Calculated properties

With r²SCAN+rVV10, we obtain for clean GaN(101̄0) with adsorbed Si₂Cl₆ (molecularly adsorbed at 1.01 per nm²) (remark: partly dissociated, with a bond stretched by over 18%; at best metastable, as a reacted form is lower in r2SCAN+rVV10) a deformation energy of the substrate of 1.07 eV, an adsorbate strain energy (distortion/interaction analysis) of 3.98 eV, an E_int between the deformed adsorbate and surface of -7.48 eV and a dispersion component of the adsorption energy from the nonlocal correlation functional of -0.79 eV.

Calculations on Sn(NMe2)4 adsorbed on α-cristobalite SiO2(101) with 4.9 F per nm² (molecularly adsorbed at 0.61 per nm²) with r²SCAN+rVV10 yield a deformation energy of the substrate of 1.73 eV, an adsorbate strain energy (distortion/interaction analysis) of 0.47 eV, an E_int between the deformed adsorbate and surface of -3.07 eV and a dispersion component of the adsorption energy from the nonlocal correlation functional of -0.65 eV.

Calculations on pyridine adsorbed on hydroxylated tetragonal SrTiO3(001), SrO-ended, with 3.3 OH that bridge two Sr and 3.3 lattice OH per nm² (molecularly adsorbed at 0.83 per nm²) with r²SCAN+rVV10 (remark: the real surface's reconstruction is left out; the surface is metastable, as it has a lower form) yield a deformation energy of the substrate of 0.11 eV, an adsorbate strain energy (distortion/interaction analysis) of 0.02 eV, an E_int between the deformed adsorbate and surface of -0.95 eV and a dispersion component of the adsorption energy from the nonlocal correlation functional of -0.30 eV.

With r²SCAN+rVV10, we obtain for ZnEt2 adsorbed on hydroxylated monoclinic ZrO2(-111), with 2.3 terminal OH, 2.3 bridging OH and 2.3 H2O per nm² (molecularly adsorbed at 0.75 per nm²) a deformation energy of the substrate of 0.85 eV, an adsorbate strain energy (distortion/interaction analysis) of 0.66 eV, an E_int between the deformed adsorbate and surface of -2.60 eV and a dispersion component of the adsorption energy from the nonlocal correlation functional of -0.57 eV.